Computed values

C in Fd-3m, interstitial C next to interstitial H, charge -1, Cs symmetry, local vibrational mode: the 3rd highest of 7 found about its light atoms, a bend or wag of H across its bond to C by r²SCAN -> mode frequency (harmonic) 1803 cm^-1, vibrational frequency in the harmonic approximation with the defect's C labelled as ¹³C rather than ¹²C 1796 cm^-1, wavenumber ν̃ in the harmonic approximation (C-13 replacing one C-12 atom 1.31 Å away from the defect's C) 1795 cm^-1
gas-phase reaction Fe(iPr-amd)2 + NH3 → Fe(NH2)(iPr-amd) + HiPr-amd, iPr-amd: N,N'-diisopropylacetamidinato by ωB97M-V//PBE0-D3(BJ) (remark: not checked against measurements) -> enthalpy change of the reaction at 298 K 87.5 kJ mol⁻¹, Gibbs free energy of reaction at 298 K and 1 bar 66 kJ mol⁻¹, Gibbs free energy of reaction at 500 K and 1 bar 49 kJ mol⁻¹, Gibbs free energy of reaction at 700 K and 1 bar 32 kJ mol⁻¹
gaseous WI3⁺, triplet, cation of: tungsten triiodide by ωB97X-D3(BJ) (remark: a ground state's spin is unsure) -> shortest W–I bond length (central atom to ligand) 2.484 Å, longest W–I distance from the central atom to a ligand 2.501 Å, minimum I-W-I angle 115 degrees, largest ∠I–W–I 129 degrees
bare (110)-oriented molybdenum surface, ordered monolayer of the phosphonic acid C10H6F17O3P (R-PO(OH)2 → RPO3* + H2, R = 1H,1H,2H,2H-perfluorodecyl), packing density 3.58 molecules/nm², 1 per supercell by r²SCAN+rVV10 on rev-vdW-DF2 geometries (remark: not checked against measurements) -> reaction energy per molecule relative to the uncoated surface and gas-phase molecules (negative = favorable) -4.31 eV, Φ_bare 4.76 eV
gas-phase dissociative ionization e⁻ + SiHMe → SiMe⁺ + H + 2 e⁻ by B2GP-PLYP-D3(BJ)//ωB97X-D3(BJ) (remark: not checked against measurements) -> thermodynamic energy threshold E_thr at 0 K 10.08 eV
reaction H2* → 2 H* on Ru(0001) precovered with 1.9 PhEt per nm², 1.59 nm² cell, PhEt: ethylbenzene by rev-vdW-DF2 (remark: this method missed its lab check on clean surfaces' barriers; the clean surface's cell may differ in width) -> TS energy shift, covered minus clean surface, gas-referenced 0.15 eV
TiO2:Al,Cl (α-PbO2 structure, 1 Al_Ti and 1 Cl_O per cell of 8 f.u.), lowest in energy of the arrangements tried, cell shape and volume relaxed by r²SCAN+rVV10 (remark: this method missed its lab check; these methods wrongly put other TiO2 phases below rutile; the α-PbO2-type cell's phonons weren't tested) -> E − E_rutile -7.5 meV per formula unit
the gas-phase reaction GeEt4 → GeEt3 + Et by a collision-limit estimate on ωB97M(2)//PBE0-D3(BJ) (remark: not checked against measurements) -> common logarithm of an upper bound on the high-pressure-limit rate constant in s⁻¹ at 200 °C -15.3, common logarithm of an upper bound on the high-pressure-limit rate constant in s⁻¹ at 300 °C -9.0, common logarithm of an upper bound on the high-pressure-limit rate constant in s⁻¹ at 400 °C -4.6
amorphous In-Ga-Zn oxide (In:Ga:Zn = 2:2:1), O atom (bonded to 3 Ga at 1.85 to 1.99 Å) (the lower in coupling of 2 such), defect-free, quenched sample 7 by LAK on r²SCAN geometries (remark: such values missed their lab check; a learned potential made the glass) -> ¹⁷O C_Q 3.88 MHz
Cu substituting for one Ir atom 4.6 Å beneath the stepped Ir(211) surface by rev-vdW-DF2 (remark: this method missed its lab check on pure metals) -> substitutional energy of Cu at the Ir site (μ_Cu and μ_Ir from the pure solids) 0.59 eV
α-Al2O3 in R-3c, Ru on Al's site, net spin 3 μB at charge +2 and 2 μB at charge +1 by HISS (remark: such barriers missed their lab check, and real ones can be far lower) -> classical barrier for hole capture at charge state +1 (configuration-coordinate diagram) 0.09 eV, Marcus-theory energy barrier to hole capture, initial charge +1 0.08 eV
polar orthorhombic (Pca21) HfO2 with Ba on 6.25% of the cation sites and Mo on 6.25% of the cation sites, fully relaxed, single Hf28Ba2Mo2O64 SQS by r²SCAN (remark: not checked against measurements) -> lattice parameter a 5.332 Å, cell length b 5.093 Å, c-axis length 5.123 Å
gas-phase dissociation MeNHNH2 → N2H3 + CH3, parent molecule: methylhydrazine by ωB97M-V//ωB97X-D3(BJ) (remark: not checked against measurements) -> bond dissociation energy at 0 K 2.75 eV
amorphous Si3N4 with 4.3 NH2 and 4.3 NH per nm², reaction [C6H4N3]* + MoO2Cl2 → Cl* + [C6H4N3]MoO2Cl at a full inhibitor layer of benzotriazole (bound by benzotriazole + NH2* → C6H4N3* + NH3; 3.4 per nm²), less one molecule per cell,, 1.16 nm² cell, gas at 10 Pa by transition-state theory on rev-vdW-DF2//r²SCAN+rVV10 (remark: not checked against measurements; from a constrained structure, not a true saddle; its edge-sharing tetrahedra may be unusually reactive; one patch of a glass that a learned potential made; the slab has a lower form; with estimated vibrations) -> Arrhenius activation energy for reaction from the adsorbed state (400 °C) 1.16 eV, base-10 logarithm of the unimolecular rate constant from the adsorbed state in s⁻¹ at 400 °C 4.6, common logarithm of the rate coefficient for the reverse process (per second) at 400 °C 11.0, decadic logarithm of the reaction probability per incident molecule at 400 °C -6.3
hydrogen-terminated Ge(111) surface, reaction Si3H8(g) + H* → Si2H5* + SiH4(g) (exchange with a surface group; the molecule's Si atom gives one of its own H atoms to the leaving group, and takes the surface's) at a surface Ge atom, surface supercell of 1.25 nm² by transition-state theory on r²SCAN+rVV10 (remark: not checked against measurements) -> log10 of the reaction rate per free site in s⁻¹ from the gas at 1 Torr and 300 °C -11.4, log10 of the reaction rate per free site in s⁻¹ from the gas at 1 Torr and 400 °C -9.5, log10 of the reaction rate per free site in s⁻¹ from the gas at 1 Torr and 500 °C -8.1, log10[k(300 °C)/s⁻¹], starting from the adsorbed state -2.4, log10[k(400 °C)/s⁻¹], starting from the adsorbed state -0.2, log10[k(500 °C)/s⁻¹], starting from the adsorbed state 1.4
reaction CH3NC(CH3)NCH2* + O* → CH3NC(CH3)NCH* + OH* on the Rh(111) surface by harmonic transition-state theory on optB88-vdW//rev-vdW-DF2 (remark: the same calculation in rev-vdW-DF2 missed its lab check on barriers) -> log10 k_fwd (s⁻¹ per site, unit coverages) at 200 °C -0.8, log10 k_fwd (s⁻¹ per site, unit coverages) at 300 °C 1.6, log10 k_fwd (s⁻¹ per site, unit coverages) at 400 °C 3.3, log10 of the backward rate constant in site⁻¹ s⁻¹ at 300 °C and unit coverages 3.8
gas-phase dissociative electron attachment e⁻ + Ir(C5Me5)(CO)2 → Ir(CO)2⁻ + C5Me5 by r²SCAN-D4//ωB97X-D3(BJ) (remark: not checked against measurements) -> thermodynamic energy threshold E_thr at 0 K 1.82 eV
gaseous TaCl(NH2), name: amidochlorotantalum by ωB97M-V//ωB97X-D3(BJ) (remark: a ground state's spin is unsure; spin-contaminated) -> spin multiplicity of the lowest electronic state 2
alpha-quartz silicon(IV) oxide, boron interstitial (B_i) by DD-RSH-CAM (remark: a lower state may be missing; a further charge may be stable; this method missed its lab check) -> most positive thermodynamically stable charge state 3 e, lowest stable net charge -2 e
δ-Ni2Si(100) slab (cell axes b < a < c) with Ni termination and a CH2CHCH2 adsorbate layer, A = 1.05 nm² by rev-vdW-DF2 -> work function of the adsorbate-covered surface at 6.7 per nm² 4.17 eV, Δq_Bader per adsorbate (mean, negative for electron gain) at 6.7 nm⁻² -0.39 e
reaction SbH2I(g) → SbH2(g) + I(g) by PBE0-D3(BJ)//ωB97X-D3(BJ) (remark: not checked against measurements) -> bond dissociation energy at 0 K 2.15 eV
a free-standing (110) film of 4 cation layers cut from rutile (P42/mnm) TiO2, 2×1 cell, with 2 HF taken up on each face per 38 Å² cell by PBEsol on r²SCAN+rVV10 geometries (remark: not checked against measurements; sensitive to the arrangement of H) -> vacuum-level difference ΔE_vac between the two sides (absolute value) 0.00 eV
V_Si near the interface of a pseudomorphic Si0.5Ge0.5 epilayer on Si(001), 3.4 Å deep on the Si side of interface 1, 4 Si bonds at the site by HSE06 (remark: one site in one model) -> spin-only total magnetic moment of the supercell, charge state +2 0.00 μ_B, shortest distance between Si atoms on opposite sides of the vacancy, charge state +2 3.81 Å
amorphous In-Ga-Zn oxide (In:Ga:Zn = 1:3:2), Ga atom (bonded to 4 O at 1.83 to 1.91 Å), defect-free, quenched sample 4 by HSE06 on r²SCAN geometries (remark: such values missed their lab check; a learned potential made the glass) -> NQCC C_Q for Ga-71 -9.8 MHz
molybdenum interstitial in amorphous Ga2O3, net charge 0, mean of per-cell minimum-energy sites by r²SCAN (remark: this method missed its lab check; a learned potential made the glass; charge or spin leaves the guest in some cells) -> nearest-neighbor distance of Mo 1.92 Å
CHCHCHCHCH dissociation into CHCHCH and C2H2 on the Si-terminated (011) surface of MnP-type RhSi (lattice axes b < a < c) by rev-vdW-DF2 -> dTS(C–C) of the breaking bond 2.14 Å, absolute value of the transition-state imaginary frequency, frozen slab 349 cm^-1, net atomic Bader charges summed over the adsorbate in the transition state -2.15 e, zero-point energy correction to the forward activation energy -0.10 eV
gaseous Si(iBu)Cl2, name: dichloro(isobutyl)silicon by binary-encounter-Bethe (BEB) theory on Hartree-Fock orbitals with an ωB97M-V threshold (remark: not checked against measurements) -> peak electron-impact total ionization cross section (TICS) 19.3 Å², E(σ_max) for electron-impact ionization 72 eV
gaseous Mo(acac), name: (acetylacetonato)molybdenum by binary-encounter-Bethe (BEB) theory on Hartree-Fock orbitals with an ωB97M-V threshold (remark: not checked against measurements; Hartree-Fock's electronic state may differ from DFT's; a ground state's spin is unsure) -> peak electron-impact total ionization cross section (TICS) 18.9 Å², E(σ_max) for electron-impact ionization 77 eV
4H-carborundum, boron interstitial (B_i), 4H polytype, charge 0, spin 1/2, about Cs symmetry, nucleus: Si with 3 C at 1.86 to 1.87 Å and 1 B at 1.87 Å, 2.88 Å from the atom with the most spin by DD-PBE0 on HSE06 geometries (remark: this charge is never the stable one; the isotropic part lacks core polarization) -> isotropic hyperfine interaction with the ²⁹Si nucleus -128 MHz, ²⁹Si anisotropic hyperfine parameter b (with A∥ = a + 2b) -13.0 MHz
H interstitial in amorphous In-Ga-Zn-O (In:Ga:Zn = 1:4:1), 174-atom model no. 8 by HSE06 (remark: a learned potential made the glass; the activation energy is too high, to judge by measurements) -> percolation barrier for migration, referenced to the deepest site, charge +1 1.62 eV
Y2Ni2Sn in Immm, r2SCAN-relaxed structure, a < b < c by LAK + Boltzmann transport with a constant mean free path (remark: the same calculation in r2SCAN missed its lab check) -> 295 K Hall concentration (unsigned, from the mean Hall coefficient) 5.39 ×10²² cm⁻³, Hall mobility per nm of mean free path at 295 K 0.755 cm²/Vs
amorphous InZnO_x (In/Zn = 1/5), O atom (bonded to 4 Zn at 1.93 to 1.99 Å), melt-quench model no. 2, without defects by r²SCAN (remark: such values missed their lab check; a learned potential made the glass) -> ¹⁷O C_Q 1.58 MHz, quadrupolar asymmetry parameter ηQ 0.79